Calculated properties

compound; space group; theory; remark; energy of mixing from NbSe2 and NbS2 in the R3m structure [meV/atom]
NbSeS; Pm, #6; r2SCAN+D3(BJ)-ATM; doubtful: the cell and its end members may not have kept one structure; -2.853